Bi3SbO4F4 in Cm
functional: HSE06+D3(BJ)
theoretical Eg^dir: 4.407 eV
modulus of rigidity (Hill average): 29.73 GPa
Young's modulus E in the Hill approximation: 74.14 GPa
Poisson's ratio (Hill): 0.247